First-principles data

## CoAu2CuSn4 (P3m1)
DFT-PBEsol results
density of states within about 0.2 eV of the Fermi level: 0.435 states/eV per atom

## PtNiCo2Hf4 (Pm, no. 6), at 10 gigapascals
OFR2 results
density of states within about 0.2 eV of the Fermi level: 0.668 states/eV per atom

## NiCr8 (I4/mmm, no. 139)
DFT-PBEsol results
density of states within about 0.2 eV of the Fermi level: 1.230 states/eV per atom

## Hf5Ta4 (P-3m1, no. 164)
DFT-r2SCAN results
density of states within about 0.2 eV of the Fermi level: 1.189 states/eV per atom
elastic constant C11: 168.5 GPa
elastic constant C12: 161.2 GPa
elastic constant C13: 83.97 GPa
elastic constant C33: 215.1 GPa
elastic constant C44: 10.96 GPa

## Sr3Zn2Sn2 (Immm), +3% biaxial strain in the (001) plane
DFT-PBEsol results
density of states within about 0.2 eV of the Fermi level: 0.387 states/eV per atom
energy relative to the unstrained cell: 12.05 meV/atom
mean in-plane stress, positive in tension: 2.204 GPa

## V3SSe5 (Cm), on the lattice of Mo3SSe5
rev-vdW-DF2 results
density of states within about 0.2 eV of the Fermi level: 0.453 states/eV per atom
spin polarisation near the Fermi level: -23.63 %
largest spin moment on one atom: 0.850 μB

## Al3Cu3Ag (R3m, no. 160)
DFT (LDA) results
density of states within about 0.2 eV of the Fermi level: 0.334 states/eV per atom

## NbZr4CN4 (R3m, no. 160), (0001)-plane biaxial strain: +3.6%
DFT-PBEsol results
remark: doubtful: the k-mesh, or the interpolation on it, may be too coarse
density of states within about 0.2 eV of the Fermi level: 0.344 states/eV per atom

## NbPd2 (Immm)
rMS-RPBEl results
density of states within about 0.2 eV of the Fermi level: 0.621 states/eV per atom
mean Fermi velocity: 5.477 10⁵ m/s

## AlHfGe (Cmcm, no. 63), (001)-plane biaxial strain: +1.5%
DFT-r2SCAN results
density of states within about 0.2 eV of the Fermi level: 0.390 states/eV per atom
energy relative to the unstrained cell: 3.776 meV/atom
mean in-plane stress, positive in tension: 2.368 GPa

## AlTaNb2 (P4/mmm, no. 123)
PBEsol+SOC results
density of states within about 0.2 eV of the Fermi level: 0.669 states/eV per atom

## Zr3S4Te2 (P3m1, no. 156), at 1.5 gigapascals
rev-vdW-DF2 results
density of states within about 0.2 eV of the Fermi level: 0.276 states/eV per atom

## FeHfScGe2 (C2/m, no. 12)
AM05 results
density of states within about 0.2 eV of the Fermi level: 0.685 states/eV per atom

## ZrHfSr2Sb4 (P2/m, no. 10)
DFT-PBEsol results
density of states within about 0.2 eV of the Fermi level: 0.219 states/eV per atom

## B2 VRu (Pm-3m), +1.2% uniaxial strain along [111]
mBEEF results
density of states within about 0.2 eV of the Fermi level: 1.574 states/eV per atom
mean Fermi velocity: 3.251 10⁵ m/s
energy relative to the unstrained cell: 1.505 meV/atom
uniaxial stress, positive in tension: 2.893 GPa

## Hf4BN3 (Pm-3m, no. 221)
DFT (LDA) results
density of states within about 0.2 eV of the Fermi level: 0.284 states/eV per atom